Calculated properties

## Ru2Rh [P-3m1], (0001) surface, 12.8 Å film
HSE results
work function: 4.92 eV